With r2SCAN, we obtain for H at the Σ7 (321)[-111] symmetric tilt grain boundary in fcc Rh (one solute atom per 0.81 nm²) (remark: not checked against measurements; the host has moments that may be an artifact) an energy to move an interstitial solute from bulk Rh to the free surface, solute as found on cleavage (negative if bound) of -0.80 eV.